First-principles data

Calculations on the reaction HfCp(NMe2)3 → Hf(C5H5)(NMe2)2* + NMe2* (opening one of the surface's Si-O bonds; HfCp(NMe2)3 = (cyclopentadienyl)tris(dimethylamido)hafnium) on amorphous SiO2 with 4.1 Si-CH3 groups/nm² (1.45 nm² surface unit cell) with optB88-vdW//r²SCAN+rVV10 (remark: r2SCAN+rVV10 missed its lab check on barriers; an unconfirmed saddle; may include the release of crowding strain; one patch of a glass that a learned potential made; the slab may have a lower form) yield a transition-state energy relative to the adsorbed state of 1.13 eV and an apparent barrier (transition state vs. separated reactants) of 0.08 eV.